Calculated properties

When the Zn-Cr pair (Zn_Si–Cr_i) in diamond cubic elemental silicon (charge 0, spin 2, about Cs symmetry, nucleus: Si with 4 Si at 2.33 to 2.36 Å, 4.86 Å from the atom with the most spin, mean of 2 alike) is calculated with r2SCAN on HSE06 geometries, the net spin on the atom (in its Voronoi cell) is 0.011 electrons. When Os migration by the vacancy mechanism in TiN (Fm-3m) (on Ti's site, paired with a vacancy of Ti) is calculated with optB86b-vdW on r2SCAN geometries (remark: not checked against measurements; activation energies built on it missed their lab check), the migration barrier (in all three dimensions) is 3.62 eV and the top of the highest hop in which the guest moves (above the lowest guest-vacancy pair) is 3.57 eV.